Simulation summary

Calculations on Sn on As's site in Ga7AlAs8 in F-43m (an ordered alloy, on the 16e site with 4 Ga neighbours at a mean 2.46 Å) with DD-RSH-CAM (remark: this charge state isn't settled) yield a shortest Sn–Ga bond length, q = +1 of 2.56 Å and a magnitude of the Sn displacement from its lattice site for defect charge +1 of 0.04 Å.